Calculated properties

Ce3NiS6 in Cmc21; r²SCAN; cerium 5d occupation number per atom: 1.9; cerium 4f occupation number per atom: 1.1; EF-referenced center of mass of the occupied Ce 4f partial DOS: -0.63 eV; nickel 3d occupation number per atom: 8.4; EF-referenced center of mass of the occupied Ni 3d partial DOS: -2.98 eV; sulfur 3p occupation number per atom: 4.6